The hydrogen-zirconium pair (H$_{i}$–Zr$_{Al}$) in AlN (charge -1, spin 1/2, about Cs symmetry, nucleus: Al with 4 N at 1.81 to 1.90 Å, 3.23 Å from the atom with the most spin, mean of 2 alike) was studied in DD-PBE0 on HSE06 geometries (remark: the isotropic part lacks core polarization), where its ²⁷Al isotropic hyperfine coupling constant equals 52.8 MHz and its ²⁷Al anisotropic hyperfine constant b (A∥ = a + 2b) equals 2.56 MHz.
Within DD-PBE0 on HSE06 geometries, the zinc-yttrium pair (Zn$_{Al}$–Y$_{Al}$) in α-Al$_{2}$O$_{3}$ (charge 0, spin 1/2, about C1 symmetry, nucleus: Al with 6 O at 1.82 to 1.98 Å, 1.98 Å from the atom with the most spin) (remark: the isotropic part lacks core polarization) is found to have a ²⁷Al isotropic hyperfine coupling constant of -13.7 MHz and a ²⁷Al anisotropic hyperfine constant b (A∥ = a + 2b) of 0.71 MHz.